| formula | space group | functional | reflectance at a wavelength of 450 nm [%] | reflectance at a wavelength of 550 nm [%] | reflectance at a wavelength of 633 nm [%] | reflectance at a wavelength of 650 nm [%] |
|---|---|---|---|---|---|---|
| CoCeGe | P4/nmm | r²SCAN | 38 | 43 | 54 | 55 |
| InPd6Mg | P-6m2 | r²SCAN | 56 | 60 | 62 | 63 |
| W2Ta3Ti2 | C2/m | r²SCAN | 48 | 51 | 55 | 56 |
| Mg3In2Sn | P4/mmm | r²SCAN | 83 | 84 | 77 | 75 |
| Zn6PdSr2 | P-3m1 | r²SCAN | 67 | 76 | 75 | 75 |
| Al2Au5Pd5 | C2/m | r²SCAN | 51 | 58 | 62 | 63 |
| Rh2Si | Fm-3m | r²SCAN | 59 | 55 | 64 | 65 |
| AgTe3 | I4/mmm | r2SCAN+rVV10 | 76 | 74 | 74 | 75 |
| Al2Pt3Pd2 | C2/m | r²SCAN | 55 | 60 | 60 | 60 |
| Au4MgSr2Si3 | P-4m2 | r²SCAN | 48 | 54 | 52 | 51 |
| RhMn | Cmmm | r²SCAN | 61 | 63 | 63 | 63 |
| Zn3Au4Zr2 | C2/m | r²SCAN | 52 | 53 | 56 | 56 |
| Ga5CuPd | C2/c | r²SCAN | 72 | 70 | 73 | 73 |
| AcS | Fm-3m | r2SCAN+rVV10 | 22 | 69 | 80 | 82 |
| Ag4Sc5Y | P4/mmm | r²SCAN | 42 | 45 | 51 | 51 |
| YMgB | Cmcm | r²SCAN | 57 | 59 | 62 | 63 |
| ScTiCo2 | P4/mmm | r²SCAN | 56 | 51 | 48 | 47 |
| Al2GaAuCa | I4mm | r²SCAN | 60 | 59 | 53 | 51 |
| rock-salt ErAs | - | r²SCAN | 35 | 36 | 38 | 38 |
| RhSc2Ge2 | P4/mbm | r²SCAN | 51 | 45 | 46 | 46 |
| SnCu3 | P6_3/mmc | r²SCAN | 63 | 64 | 60 | 58 |
| Al3Pt4ScLa2 | P-4m2 | r²SCAN | 43 | 48 | 51 | 51 |
| TbCuGe | P63mc | r²SCAN | 37 | 52 | 63 | 63 |
| Al5Pt4Sr2 | Fmmm | r²SCAN | 54 | 54 | 56 | 57 |
| BaSc4In5 | P4/mmm | r²SCAN | 51 | 53 | 55 | 56 |
| Ni2Sc3 | R-3 | r²SCAN | 49 | 54 | 56 | 56 |
| Ti8IrSi2 | C2/m | r²SCAN | 50 | 53 | 54 | 54 |
| Zn17HfMg | R3m | r²SCAN | 69 | 67 | 64 | 63 |
| EuMgPb2 | P4/mmm | r²SCAN | 59 | 68 | 71 | 72 |
| La2Pd5Ga3 | Ibam | r²SCAN | 51 | 51 | 56 | 57 |
| CoWP8 | P-31c | r²SCAN | 47 | 48 | 50 | 50 |
| In3AuPd4 | P4/mmm | r²SCAN | 40 | 44 | 64 | 67 |